First-principles data

crystal; case; functional; remark; number of contacts per unit area between film Sc and electrode Ti atoms [per nm²]; smallest interatomic separation between film-side Sc and electrode-side Ti [Å]; average length of interfacial contacts between Sc atoms of the film and Ti atoms of the electrode [Å]
shorted capacitor of wurtzite Al0.67Sc0.33N (0001) on Ti-ended TiN(111) and under W(110); 8 cation planes thick, ordered alloy with zigzag chains of the rarer cation, rock-salt TiN and bcc W strained to fit the film, abrupt single-domain model, polarized toward the top interface, at the interface that the polarization points away from; r2SCAN+rVV10; "not checked against measurements; the bottom electrode is strained by up to 5.6%"; 14.5; 2.69; 3.18